{"formula": "gaseous SiH3(CF3)", "case": "name: (trifluoromethyl)silane", "xc": "binary-encounter-Bethe (BEB) theory on G0W0 levels//ωB97X-D3(BJ)", "remark": "not checked against measurements", "total electron ionization cross section at 15 eV [Å²]": 0.345, "total electron ionization cross section at 20 eV [Å²]": 1.86, "total electron ionization cross section at 30 eV [Å²]": 4.84, "total electron ionization cross section at 50 eV [Å²]": 7.68, "total electron ionization cross section at 70 eV [Å²]": 8.66, "total electron ionization cross section at 100 eV [Å²]": 8.90}